Computed values

zinc-blende AlP (F-43m), Cr on Al's site, charge +1, 2 unpaired electrons, no free-carrier scattering, 1e20 defects/cm³
functional: HSE06 (partly with r²SCAN force constants) + T-matrix and Boltzmann transport
remark: the same calculation in r2SCAN missed its lab check on dopants that give free carriers; the defect's scattering is probably a little low; leaves out scattering by the defect's spin or reorientation
κL (300 K, boundary MFP 20 nm): 11.2 W/mK
κL (300 K, boundary MFP 100 nm): 23.5 W/mK
κL (300 K, boundary MFP 1000 nm): 43.1 W/mK